r2SCAN predicts that SrTi5O11 in Pnma, orthorhombic has an E_form of -3.36 eV/atom.

Experiment gives MgH2 (P42/mnm) a formation enthalpy of -74 kJ/mol (298 K). r2SCAN+rVV10 predicts that gamma-magnesium dihydride has an E_form of -0.28 eV/atom.